Calculated properties

We ran a mean-field microkinetic model on RPBE//rev-vdW-DF2 (worse than guessing on published processes) on thermal ALD of CoSi2 on Co/Si-terminated CoSi2(110) from Co(EtCp)2, then SiH2Cl2 (doses: 10 Pa for 2 s then 100 Pa for 10 s, with 5 s purges) (remark: this model missed its lab check; growth from the precursor alone may be false; the model has no sink for the precursor's carbon, so any that stays limits growth; some by-products' volatility is assumed; saturation is unsure, as dense layers rebuild the surface; no growth of CoSi2; that may be false, as this functional puts deposition too far uphill) and found that its net Co deposition per ALD cycle at 100 °C is 0.00 atoms/nm², its net Si deposition per ALD cycle at 100 °C is 0.00 atoms/nm², its net Co deposition per ALD cycle at 200 °C is 0.00 atoms/nm², its net Si deposition per ALD cycle at 200 °C is 0.00 atoms/nm², its net Co deposition per ALD cycle at 300 °C is 0.00 atoms/nm² and its net Si deposition per ALD cycle at 300 °C is 0.00 atoms/nm².
When thermal atomic layer deposition of Co on Co(0001) using Co(tmeda)Cl₂ followed by CH₃OH (doses: 10 Pa for 2 s then 100 Pa for 10 s, with 5 s purges, tmeda: tetramethylethylenediamine) is calculated with a mean-field microkinetic model on RPBE//rev-vdW-DF2 (worse than guessing on published processes) (remark: this model missed its lab check; the model has no sink for the precursor's carbon, so any that stays limits growth; no growth of Co; that may be false, as this functional puts deposition too far uphill), the net Co deposition per ALD cycle at 100 °C is 0.00 atoms/nm², the net Co deposition per ALD cycle at 200 °C is 0.00 atoms/nm², the net Co deposition per ALD cycle at 300 °C is 0.00 atoms/nm² and the net Co deposition per ALD cycle at 400 °C is 0.00 atoms/nm².